{"compound": "the aqueous equilibrium [Fe(H2O)6]³⁺ + NO3⁻ ⇌ [Fe(NO3)(H2O)5]²⁺ + H2O", "system": "ligand, in any protonation state: nitrate", "method": "PBE0-D3(BJ)/SMD//B3LYP-D4 with 12 explicit outer waters", "remark": "the same calculation in ωB97M-V/SMD missed its lab check; the method's mean absolute error on like measurements is 2.2 log units", "log10 of the complex formation constant at 25 °C": -0.8}
{"compound": "F⁻ coordination to aqueous [AlF4(H2O)2]⁻ that releases H2O and forms [AlF5(H2O)]²⁻", "method": "ωB97M-V/SMD//B3LYP-D4 with 12 explicit outer waters plus a DLPNO-CCSD(T) correction found without them", "remark": "the same calculation in ωB97M-V/SMD missed its lab check; the method's mean absolute error on like measurements is 2.3 log units", "log10 of the complex formation constant at 25 °C": -1.8}
{"compound": "the aqueous equilibrium [Ru(H2O)6]²⁺ + C2H3N3 ⇌ [Ru(C2H3N3)(H2O)5]²⁺ + H2O", "system": "ligand, in any protonation state: 1,2,4-triazole", "method": "r²SCAN-D4/SMD//B3LYP-D4 with no outer waters", "remark": "the same calculation in ωB97M-V/SMD missed its lab check; the method's mean absolute error on like measurements is 8.8 log units", "log10 of the complex formation constant at 25 °C": 10.6}
{"compound": "binding of NO3⁻ to [Au(H2O)2]⁺ in water to form [Au(NO3)(H2O)] and H2O", "system": "ligand, in any protonation state: nitrate", "method": "ωB97M-V/SMD//B3LYP-D4 with no outer waters", "remark": "this method missed its lab check; the method's mean absolute error on like measurements is 8.1 log units", "log10 of the complex formation constant at 25 °C": 3.0, "standard molar Gibbs energy of reaction at 25 °C [kJ/mol]": -17.0}